gallium phosphide by r2SCAN → bulk modulus 90 GPa; vs measured: bulk modulus 88.7 GPa (zincblende)